DFT results

polar orthorhombic (Pca21) ZrO2 with Ce on 6.25% of the cation sites ((111) film at +2% biaxial strain, one quasi-random Zr30Ce2O64 cell, uniform polarization reversal with oxygen crossing the cation planes, through Pbcm) was studied in r2SCAN+rVV10, where its mean anion travel with respect to the cation sublattice equals 0.782 angstrom and its mean effective charge of an anion over its switching displacement equals -2.03 e.
Within r2SCAN+rVV10, lanthanum-doped wurtzite Al0.83Sc0.17N (12.5% of cation sites) (cell relaxed to zero stress, single Al34Sc8La6N48 SQS, all units switched together via the layered hexagonal phase) is found to have a mean anion travel with respect to the cation sublattice of 1.137 angstrom and a mean effective charge of an anion over its switching displacement of -2.98 e.
Within r2SCAN+rVV10, Pca2₁ Hf0.5Zr0.5O2 with 18.8% Ce on the cation sites (stress-free, one Hf13Zr13Ce6O64 SQS, homogeneous ferroelectric reversal along the tetragonal-mediated path) is found to have a mean anion travel with respect to the cation sublattice of 0.501 angstrom and a mean effective charge of an anion over its switching displacement of -1.94 e.
Pca2₁ ZrO2 with 6.25% Ge on the cation sites (0 GPa, one Zr30Ge2O64 quasirandom supercell, spatially uniform +P to −P switching, cross-plane oxygen motion through Pbcm) was studied in r2SCAN+rVV10, where its mean anion travel with respect to the cation sublattice equals 0.799 angstrom and its mean effective charge of an anion over its switching displacement equals -2.03 e.
Within r2SCAN+rVV10, Pca2₁ ZrO2 with 3.12% Ge on the cation sites (0 GPa, one Zr31GeO64 quasirandom supercell, spatially uniform +P to −P switching, cross-plane oxygen motion through Pbcm) is found to have a mean anion travel with respect to the cation sublattice of 0.741 angstrom and a mean effective charge of an anion over its switching displacement of -2.03 e.
polar orthorhombic (Pca21) ZrO2 with Te on 12.5% of the cation sites (stress-free, one quasi-random Zr28Te4O64 cell, uniform polarization reversal with oxygen crossing the cation planes, through Pbcm) was studied in r2SCAN+rVV10, where its mean anion travel with respect to the cation sublattice equals 0.738 angstrom and its mean effective charge of an anion over its switching displacement equals -2.16 e.
Pca2₁ ZrO2 with 3.12% C on the cation sites (stress-free, one Zr31CO64 SQS, homogeneous ferroelectric reversal along the tetragonal-mediated path) was studied in r2SCAN+rVV10, where its mean anion travel with respect to the cation sublattice equals 0.547 angstrom and its mean effective charge of an anion over its switching displacement equals -1.98 e.
Within r2SCAN+rVV10, Hf0.5Zr0.5O2 (polar orthorhombic, Pca2_1) co-doped with La on 6.25% and Ti on 3.12% of cation sites, with charge-compensating vacancies on 1.56% of the O sublattice (zero stress, single Zr15Hf14La2TiO63 SQS cell, homogeneous polarization switching with polar and spacer layers interchanged) is found to have a mean anion travel with respect to the cation sublattice of 0.531 angstrom and a mean effective charge of an anion over its switching displacement of -1.96 e.